{"compound": "tetragonal lead titanate", "system": "interstitial O (Oᵢ)", "method": "HSE06", "charge-state transition level (0/2-) referenced to the VBM [eV]": 1.39, "charge-state transition level (0/2-) under the CBM [eV]": 1.73}
{"compound": "Zn₂CdS₃", "space_group": "Cc, monoclinic", "system": "Li substituting for Cd (Li_Cd)", "method": "DD-RSH-CAM", "charge-state transition level (+/-) referenced to the VBM [eV]": 0.70, "charge-state transition level (+/-) under the CBM [eV]": 2.76}
{"compound": "AlSr₃Sb₃", "space_group": "Cmce, orthorhombic", "system": "antisite Sb on the Al sublattice (Sb_Al)", "method": "HSE06", "charge-state transition level (-/2-) referenced to the VBM [eV]": 1.00, "charge-state transition level (-/2-) under the CBM [eV]": 0.03}
{"compound": "alpha-Al2O3", "space_group": "R-3c", "system": "Ca on Al's site next to a vacancy of O", "method": "HSE06", "remark": "at or just beyond a band edge in HSE06", "charge-state transition level (-/2-) referenced to the VBM [eV]": 8.13, "charge-state transition level (-/2-) under the CBM [eV]": -0.02}
{"compound": "CdHg₃S₄", "space_group": "I-42m, tetragonal", "system": "antisite S on the Hg sublattice (S_Hg), crystallographic site 2a located at 0, 0, 0", "method": "HSE06", "remark": "further charges may be stable", "charge-state transition level (+/0) referenced to the VBM [eV]": 0.67, "charge-state transition level (+/0) under the CBM [eV]": 0.15}
{"compound": "Hf3GeO8", "space_group": "P-43m", "system": "interstitial H", "method": "HSE06", "charge-state transition level (+/-) referenced to the VBM [eV]": 4.33, "charge-state transition level (+/-) under the CBM [eV]": 1.77}
{"compound": "BeZn₃Se₄", "space_group": "I-42m, tetragonal", "system": "antisite Zn on the Se sublattice (Zn_Se)", "method": "HSE06", "charge-state transition level (2+/+) referenced to the VBM [eV]": 1.51, "charge-state transition level (2+/+) under the CBM [eV]": 1.47, "charge-state transition level (+/0) referenced to the VBM [eV]": 1.71, "charge-state transition level (+/0) under the CBM [eV]": 1.27, "charge-state transition level (0/-) referenced to the VBM [eV]": 2.31, "charge-state transition level (0/-) under the CBM [eV]": 0.67}
{"compound": "YBaKSi₂O₇", "space_group": "P2₁/c, monoclinic", "system": "Mg substituting for Y (Mg_Y)", "method": "HSE06", "remark": "further charges may be stable", "charge-state transition level (0/-) referenced to the VBM [eV]": 0.86, "charge-state transition level (0/-) under the CBM [eV]": 5.63}
{"compound": "BaS2", "space_group": "C2/c", "system": "F on S's site", "method": "HSE06", "charge-state transition level (+/-) referenced to the VBM [eV]": 1.09, "charge-state transition level (+/-) under the CBM [eV]": 1.62}
{"compound": "ScOCl (scandium oxychloride)", "space_group": "Pmmn, orthorhombic", "system": "O monovacancy (V_O)", "method": "DD-RSH-CAM", "charge-state transition level (-/2-) referenced to the VBM [eV]": 7.36, "charge-state transition level (-/2-) under the CBM [eV]": 0.48}
{"compound": "Ag₂GeTe₂S", "space_group": "Cmc2₁, orthorhombic", "system": "antisite S on the Ge sublattice (S_Ge)", "method": "r²SCAN+rVV10 with HSE06 band edges", "remark": "further charges may be stable", "charge-state transition level (-/2-) referenced to the VBM [eV]": 0.55, "charge-state transition level (-/2-) under the CBM [eV]": 0.13}
{"compound": "GaZn₂PN₄", "space_group": "I-4, tetragonal", "system": "antisite N on the Ga sublattice (N_Ga)", "method": "HSE06", "charge-state transition level (2+/+) referenced to the VBM [eV]": 0.49, "charge-state transition level (2+/+) under the CBM [eV]": 3.39, "charge-state transition level (+/0) referenced to the VBM [eV]": 0.98, "charge-state transition level (+/0) under the CBM [eV]": 2.90, "charge-state transition level (0/-) referenced to the VBM [eV]": 2.22, "charge-state transition level (0/-) under the CBM [eV]": 1.66}
{"compound": "In₄HgAs₄Se", "space_group": "R3m, rhombohedral", "system": "Li substituting for Hg (Li_Hg)", "method": "r²SCAN+rVV10 with HSE06 band edges", "charge-state transition level (0/-) referenced to the VBM [eV]": 0.03, "charge-state transition level (0/-) under the CBM [eV]": 0.27}
{"compound": "GaAl3O6", "space_group": "R-3", "system": "Mg on Ga's site", "method": "r²SCAN with HSE06 band edges", "remark": "further charges may be stable", "charge-state transition level (0/-) referenced to the VBM [eV]": 1.56, "charge-state transition level (0/-) under the CBM [eV]": 5.32}
{"compound": "VK₃O₃S", "space_group": "P2₁/m, monoclinic", "system": "Sm substituting for K (Sm_K), reduced coordinates (0.72, 0.25, 0.22), position 2e", "method": "r²SCAN with HSE06 band edges", "remark": "further charges may be stable; 4f levels left out", "charge-state transition level (2+/+) referenced to the VBM [eV]": 2.62, "charge-state transition level (2+/+) under the CBM [eV]": 1.72, "charge-state transition level (+/0) referenced to the VBM [eV]": 3.15, "charge-state transition level (+/0) under the CBM [eV]": 1.19}
{"compound": "m-hafnium oxide", "system": "Si–F defect pair (Si_Hf–Fᵢ)", "method": "r2SCAN", "remark": "Si_Hf–F_i(+2) can rearrange into a lower defect; the host may rearrange around Si_Hf–F_i(0); Si_Hf–F_i can rearrange into a lower defect; the host may rearrange around Si_Hf–F_i(+2)", "charge-state transition level (2+/0) referenced to the VBM [eV]": -0.30}